Within the learned potential PET-OMATPES, at its own relaxed structure and not DFT's, TiVB8 [Pmmm] is found to have a volume in a learned potential, at its own relaxed structure of 8.20 Å³ per atom, a formation energy in a learned potential, at its own relaxed structures of -0.276 eV per atom and an energy above rivals in a learned potential, at its own relaxed structures of 291 meV per atom.

Within DFT-r2SCAN, ZrFe2Co4P4 [Amm2] is found to have a net moment of 0.33 μB/atom.

Co2HfSi [Pnma] was studied in r²SCAN+rVV10 (remark: the magnetic order is undecided), where its net moment equals 0.00 μB/atom.

Within PBEsol+DMFT at 600 K, paramagnetic, ZrMoBr2Cl6 [P2] (double counting: following, kelvin: 600) is found to have a gap of the paramagnet by DMFT of 0.0 eV, a paramagnet's largest lasting local moment along one axis by DMFT of 1.9 μB and a largest instantaneous local moment along one axis by DMFT of 2.27 μB.